Simulation summary

Task: estimate the r2SCAN, an upper bound result for Mg4CdSe5 (P3m1).
Answer: polar well depth 64.6 meV/atom and polarization switching barrier 64.6 meV/atom